DFT results

| Compound | Symmetry | Case | Method | Result |
|---|---|---|---|---|
| CsNa3Li12Ge4O16 | No. 87 | hole transport | HSE06+SOC | thermopower at 600 K for a doping level of 1e+18 cm⁻³ 760 μV/K; thermopower at 600 K for a doping level of 1e+19 cm⁻³ 561 μV/K; thermopower at 600 K for a doping level of 1e+20 cm⁻³ 363 μV/K; thermopower at 600 K for a doping level of 1e+21 cm⁻³ 170 μV/K |
| SrTa2O3(PO4)2 | No. 166 | electron carriers | HSE06+SOC | thermopower at 600 K for a doping level of 1e+18 cm⁻³ -603 μV/K; thermopower at 600 K for a doping level of 1e+19 cm⁻³ -406 μV/K; thermopower at 600 K for a doping level of 1e+20 cm⁻³ -222 μV/K; thermopower at 600 K for a doping level of 1e+21 cm⁻³ -134 μV/K |
| CuBeGaSe3 | No. 8 | electron carriers | HSE06+SOC | thermopower at 600 K for a doping level of 1e+18 cm⁻³ -428 μV/K; thermopower at 600 K for a doping level of 1e+19 cm⁻³ -251 μV/K; thermopower at 600 K for a doping level of 1e+20 cm⁻³ -133 μV/K |
| LaInO3 (lanthanum indium oxide) | No. 194 | hole transport | HSE06+SOC | thermopower at 600 K for a doping level of 1e+18 cm⁻³ 867 μV/K; thermopower at 600 K for a doping level of 1e+19 cm⁻³ 668 μV/K; thermopower at 600 K for a doping level of 1e+20 cm⁻³ 470 μV/K; thermopower at 600 K for a doping level of 1e+21 cm⁻³ 270 μV/K |
| LiScO2 (lithium scandium oxide) | No. 141 | electron carriers | HSE06+SOC | thermopower at 600 K for a doping level of 1e+18 cm⁻³ -563 μV/K; thermopower at 600 K for a doping level of 1e+19 cm⁻³ -366 μV/K; thermopower at 600 K for a doping level of 1e+20 cm⁻³ -184 μV/K; thermopower at 600 K for a doping level of 1e+21 cm⁻³ -97 μV/K |
| LaTaO4 (lanthanum orthotantalate) | No. 61 | electron carriers | HSE06+SOC | thermopower at 600 K for a doping level of 1e+18 cm⁻³ -604 μV/K; thermopower at 600 K for a doping level of 1e+19 cm⁻³ -406 μV/K; thermopower at 600 K for a doping level of 1e+20 cm⁻³ -208 μV/K; thermopower at 600 K for a doping level of 1e+21 cm⁻³ -42 μV/K |
| CaCl2·2H2O | No. 60 | electron carriers | HSE06+SOC | thermopower at 600 K for a doping level of 1e+18 cm⁻³ -481 μV/K; thermopower at 600 K for a doping level of 1e+19 cm⁻³ -286 μV/K; thermopower at 600 K for a doping level of 1e+20 cm⁻³ -116 μV/K |
| BeP2 | C2/c | electrons | HSE06+SOC | thermopower at 600 K for a doping level of 1e+18 cm⁻³ -625 μV/K; thermopower at 600 K for a doping level of 1e+19 cm⁻³ -428 μV/K; thermopower at 600 K for a doping level of 1e+20 cm⁻³ -237 μV/K; thermopower at 600 K for a doping level of 1e+21 cm⁻³ -92 μV/K |